Ba₂MgAg₂ [C2/m, #12] / r2SCAN meta-GGA / field gradient Vzz (Mg): 0.39 ×10²¹ V/m² / field gradient's asymmetry (Mg): 0.93 / quadrupole coupling size (Mg): 1.90 MHz / highest NQR line (Mg): 0.507 MHz
Ba₂La₂O₅ [Pnma, #62] / r2SCAN meta-GGA / mean Bader charge (Ba): 1.53 e / mean Bader charge (La): 2.03 e / mean Bader charge (O): -1.42 e
La3RuIn [P21/m] / r2SCAN meta-GGA / quadrupole coupling size (In): 17.3 MHz / highest NQR line (In): 2.82 MHz
CsRbTeF₆ [P3, #143] / r2SCAN meta-GGA / bulk over shear modulus: 2.58 / longitudinal sound speed: 2.93 km/s / transverse sound speed: 1.48 km/s / mean sound speed: 1.66 km/s / Debye temperature: 186 K / minimum lattice thermal conductivity: 0.46 W/(m K)
C₁₀H₂₈Cl₄N₄O₄ [P1̄, #2] / r²SCAN+rVV10 / electrons per atom (filled shells, C 2p): 2.9 / band centre from the valence band top (filled shells, C 2p): -4.99 eV / electrons per atom (filled shells, H 1s): 0.6 / band centre from the valence band top (filled shells, H 1s): -5.44 eV / electrons per atom (filled shells, O 2p): 4.3 / band centre from the valence band top (filled shells, O 2p): -4.12 eV
HfNiZn2 [Cmcm] / r2SCAN meta-GGA / nearest neighbours (Zn–Zn): 2.37 Å / nearest neighbours (Ni–Zn): 2.39 Å / nearest neighbours (Hf–Ni): 2.70 Å
Tl₂OsF₆ [P3̄m1, #164] / r2SCAN meta-GGA / magnetic moment: 0.00 μB/atom
BaCu₂SnSe₄ (CBTSe) [I222, #23] / r²SCAN+rVV10 shifted to the HSE06 gap / calculated onset above band gap: 0.72 eV / onset of direct absorption at 10 per μm: 2.52 eV / direct absorption at 589 nm: 1.2 per μm / efficiency of an ideal solar cell 0.5 μm thick by direct absorption: 18.6 %
BaGa3Cr9O19 [P63mc] / r²SCAN+U / magnetic moment: 0.00 μB/atom
CeNiC₂ [Amm2, #38] / r2SCAN meta-GGA / largest spin moment within a sphere: 0.76 μB
La3NiPt2ZnSn2 [Amm2] / r2SCAN meta-GGA / field gradient Vzz (Ni): -2.90 ×10²¹ V/m² / field gradient's asymmetry (Ni): 0.14 / quadrupole coupling size (Ni): 11.3 MHz / highest NQR line (Ni): 5.69 MHz / field gradient Vzz (Zn): -1.89 ×10²¹ V/m² / field gradient's asymmetry (Zn): 0.34
TaWMo₆ [P4/mmm, #123] / r2SCAN meta-GGA / bulk modulus: 270 GPa
LaMgON [Pmc2₁, #26] / r²SCAN shifted to the HSE06 gap / calculated onset above band gap: 0.34 eV / onset of direct absorption at 10 per μm: 3.61 eV / direct absorption at 589 nm: 0.00 per μm / efficiency of an ideal solar cell 0.5 μm thick by direct absorption: 13.4 %
Ca₂NiAl₃ [R3̄m, #166] / r2SCAN meta-GGA / electrons per atom (filled shells, Ni 3d): 8.9 / band centre from the Fermi level (filled shells, Ni 3d): -1.56 eV / electrons per atom (filled shells, Al 3p): 2.7 / band centre from the Fermi level (filled shells, Al 3p): -2.60 eV
CsMnCr₂O₈ [P1̄, #2] / r²SCAN+U / electron mass (at 19° from a): 12 m_e / electron mass (at 19° from the normal to the ac plane): 29 m_e
Y₅Ru [C2/m, #12] / r2SCAN meta-GGA / states at the Fermi level per eV per atom of its element (Y 4d): 0.73 / states at the Fermi level per eV per atom of its element (Ru 4d): 0.25
Ti₄ZnGa₃ [Fmmm, #69] / r2SCAN meta-GGA / electrons per atom (filled shells, Ti 3d): 3.0 / band centre from the Fermi level (filled shells, Ti 3d): -1.41 eV / electrons per atom (filled shells, Zn 3d): 9.9 / band centre from the Fermi level (filled shells, Zn 3d): -7.40 eV / electrons per atom (filled shells, Ga 4s): 1.2 / band centre from the Fermi level (filled shells, Ga 4s): -6.93 eV
LaMgSn [P4/nmm, #129] / r2SCAN meta-GGA / nearest neighbours (Mg–Sn): 2.97 Å / nearest neighbours (La–Sn): 3.38 Å
Ca₂Rh₄SnSb₃ [P4̄m2, #115] / r2SCAN meta-GGA / formation energy: -0.74 eV/atom
Rb₂WCl₆ [C2/m, #12] / r²SCAN+U+rVV10 / density: 3.85 g/cm³
C8H7IO2Ru [P-1] / r²SCAN+rVV10 / electron effective mass: 2.40 m_e
Ta₄VW₃ [Pmmm, #47] / r2SCAN meta-GGA / sizes of spin moments (with spin-orbit coupling, V): 1.49 μB
Cs₂NdSmSe₄ [P2/m, #10] / r²SCAN+rVV10 / formation energy: -2.03 eV/atom
Na₃LaSc₂Se₆ [C2/m, #12] / r²SCAN+rVV10 / distance to the next valence band: 0.00 eV